Simulation summary

| compound | symmetry | method | result |
|---|---|---|---|
| orthorhombic URe₂SiC | Cmcm, no. 63 | DFT (r2SCAN) | calculated density 13.80 g/cm3; energy above the convex hull of competing phases 16 meV atom⁻¹; atomisation energy per atom 6.93 eV/atom; DOS at the Fermi level 0.64 per eV per atom |
| hexagonal ordered Cs₀.₅Rb₀.₅Te | P-6m2, no. 187 | DFT (r2SCAN) | ΔHf -1.02 eV/atom |
| NiAl(OH)6 | P1 | r2SCAN+U+rVV10 | mean atomic volume 6.6 Å3/atom |
| tetragonal BaCr₂As₂ | I4/mmm, no. 139 | r2SCAN+rVV10 | mean atomic volume 22.2 Å3/atom |
| UPt2GaSi | P4/nmm | DFT (r2SCAN) | maximum on-site magnetic moment 2.52 μ_B; Js 0.00 T; modulus of the electron spin polarization P(EF) 0.0 %; min(E_non-FM) − EFM -94 meV per magnetic atom |
| tetragonal Lu₂ZrO₄(SeO₄) | I-4, no. 82 | hybrid DFT (HSE06) | calculated Eg (direct) 4.74 eV |
| tetragonal LuYTaVO₈ | I-4, no. 82 | DFT (r2SCAN) | mean atomic volume 11.9 Å3/atom |
| tetragonal KBeVO₄ | I-4, no. 82 | DFT (r2SCAN) | calculated density 2.59 g/cm3; energy above the convex hull of competing phases -8 meV atom⁻¹; atomisation energy per atom 5.63 eV/atom |
| monoclinic Mn₂TaAs₂F₃ | C2, no. 5 | r2SCAN+rVV10 | net spin moment 0.00 Bohr magnetons per atom |
| K2Pb2Ge2O9 | Cmcm | r2SCAN, harmonic | r2SCAN-calculated lowest optical vibrational frequency at Γ (minus sign for imaginary modes) 28 1/cm; ω_max(Γ) (r2SCAN, no LO-TO splitting) 864 1/cm; ω_min at cell-doubling q-points (r2SCAN, negative if imaginary) 12 1/cm; frequency of the leading phonon instability in r²SCAN (negative, 0 if no mode is unstable) 0 1/cm; r²SCAN maximum phonon frequency ω_max 864 1/cm; avg. phonon freq. (DFT, r2SCAN) 323 1/cm |
| ThXeO4F4 | F-43m | hybrid DFT (HSE06) | calculated Eg (direct) 3.03 eV |
| orthorhombic TaNb₂Co₂Si₃ | Cmcm, no. 63 | DFT-PBE | ΔHf -0.69 eV/atom |